When aluminum replacing silicon (Al_Si) in 4H-SiC (4H polytype, hexagonal (h) Si site, charge -1) is calculated with GGA-PBEsol, the distance from Al to C (the 3 nearest C) is 1.97 Å, the stretching force constant between Al and C (the 3 nearest C) is 9.1 eV/Å², the distance from Al to C (the 4th nearest C) is 1.98 Å and the stretching force constant between Al and C (the 4th nearest C) is 8.4 eV/Å².